compound  symmetry  case  functional  result
BiAsSe$_{2}$S  No. 160  -  HSE  theoretical minimum direct energy gap 0.57 eV
Ga$_{2}$AsTe  No. 164  -  HSE  theoretical minimum direct energy gap 1.37 eV; theoretical E$_{gap}$ with SO coupling 0.84 eV
Li2HgSiTe4  I-42m  -  HSE06+D3  theoretical minimum direct energy gap 1.73 eV; mass density 5.54 g/cm³; E$_{hull}$ (compound itself excluded from the hull) 23 meV per atom
chalcopyrite BeCN2  I-42d  -  HSE  theoretical minimum direct energy gap 5.18 eV; mass density 3.38 g/cm³; E$_{hull}$ (compound itself excluded from the hull) 98 meV per atom
SrMg$_{2}$N$_{2}$  No. 164  -  HSE  theoretical minimum direct energy gap 2.91 eV
Bi$_{3}$Nb$_{3}$TeO$_{14}$  No. 146  -  HSE  theoretical minimum direct energy gap 2.85 eV
Rb2AgTaSe4  Fddd  -  HSE  theoretical minimum direct energy gap 2.96 eV; theoretical E$_{gap}$ with SO coupling 2.93 eV
Cs2RbBa2W2O8(AsO4)  P-1  -  r²SCAN0  theoretical minimum direct energy gap 6.37 eV; mass density 4.88 g/cm³; E$_{hull}$ (compound itself excluded from the hull) 31 meV per atom
MgTaV$_{2}$O$_{6}$  No. 1  -  r²SCAN+U  theoretical minimum direct energy gap 0.79 eV
BaLaTaVO$_{6}$  No. 7  -  r²SCAN+U  theoretical minimum direct energy gap 1.73 eV
AlRhO$_{3}$  No. 161  -  HSE  theoretical minimum direct energy gap 3.72 eV
Li$_{2}$Mg$_{7}$H$_{8}$Te$_{4}$  No. 82  -  HSE  theoretical minimum direct energy gap 3.40 eV
KBa$_{2}$SiO$_{4}$F  No. 140  -  HSE  theoretical minimum direct energy gap 6.28 eV
LiMoO$_{2}$  No. 216  -  HSE  theoretical minimum direct energy gap 3.02 eV; mass density 6.27 g/cm³; E$_{hull}$ (compound itself excluded from the hull) 48 meV per atom
Ag$_{6}$SF$_{2}$  No. 163  spin-unpolarized  r²SCAN  theoretical minimum direct energy gap 0.76 eV
Ag$_{2}$NOF$_{7}$  No. 5  -  HSE  theoretical minimum direct energy gap 3.43 eV